fresnoite-type VBa2Si2O8 / r2SCANh / band gap by r2SCANh: 3.30 eV / excess of the least direct gap over the band gap by r2SCANh: 0.00 eV
ScGdSi in I4/mmm / r²SCAN / density: 5.49 g/cm³ / energy above competing phases: -37 meV/atom / cohesive energy: 4.97 eV/atom / states at Fermi level: 0.45 per eV per atom
GaCu2BS4 in I-4 / r²SCAN / formation energy: -0.57 eV/atom
AlCoFe4(02-21) surface in P3m1 / r²SCAN / surface energy: 2.63 J/m2
Gd5Y3O12 in I212121 / r²SCAN / formation energy: -3.78 eV/atom
weberite-type calcium pyroantimonate / HSE06 / calculated band gap: 3.75 eV [experiment: band gap 3.9 eV (weberite)]
Ru7Sc4Ge6 in Im-3m / r²SCAN / density: 8.24 g/cm³ / energy above competing phases: 12 meV/atom / cohesive energy: 5.56 eV/atom / states at Fermi level: 0.67 per eV per atom
Sn2Rh2Sc in Pmmn / r²SCAN / volume: 19.2 Å³/atom